First-principles data

| compound | system | theory | Bader charge on the adsorbate (net) [e] | work-function difference between the surface with and without the adsorbate [eV] | upper end of the adsorbate's harmonic vibrational spectrum [cm-1] |
|---|---|---|---|---|---|
| H$_{2}$O on the Ru(10-15) surface at a 2,4-dimethylpentadienyl precoverage of 1.2 nm⁻² | 1.69 nm² cell, dmpd: 2,4-dimethylpentadienyl | rev-vdW-DF2 | 0.00 | -0.02 | 3449 |